DFT results

Compound  Space group  Case  Theory  Remark  Total magnetic moment per atom [Bohr magnetons per atom]  experiment
Co  Im-3m  -  DFT-PBE  -  1.71  saturation moment per atom = 1.41 μB (bcc)
Fe4CoNi3  I4/mmm  -  DFT-r2SCAN  -  1.81  -
cubic double perovskite Ba2CaOsO6  -  -  HSEsol  -  0.20  -
Co6PtNi  P4/mmm  -  DFT-PBEsol  -  1.39  -
Ag2MnInF7  Imma  -  DFT-r2SCAN  -  0.00  -
Cs2CuF4  I4/mmm  at the lattice parameters of Cs2AgF4  DFT-PBE  doubtful: the cells may be in different spin or electronic states, so their differences needn't come from the stated change  0.14  -
D03 Mn3Ga  Fm-3m  on the lattice of Ru3Ga  vdW-DF-C09  -  1.56  Mn3Ga (cubic D0_3, Fm-3m): saturation moment per atom = 0.133 μB (film, 300 K, on V-buffered MgO, possible atomic disorder)
Fe2SbTe  P-6m2  +0.8% uniaxial strain along [0001]  DFT-HSE06  -  1.12  -
Mn2Fe2PdNi11  Amm2  (100) in-plane biaxial strain of +1%  DFT-PBEsol  -  1.21  -
Fe2TiO5  Cmc21  +3% uniaxial strain along [100]  DFT-PBE  -  0.00  -
NaNiO2  P63/mmc  -  DFT-PBEsol  -  0.24  -
TaCrMoC3  P3m1  (0001) in-plane biaxial strain of -2%  DFT-r2SCAN  -  0.33  -